GGA-PBEsol run on ZrO₂ in the tetragonal P42/nmc phase with 3.12% strontium and 3.12% molybdenum substitution on the cation sublattice, 0 GPa, Zr₃₀SrMoO₆₄ quasirandom supercell, single configuration (remark: not checked against measurements) finished: mean optical permittivity = 5.59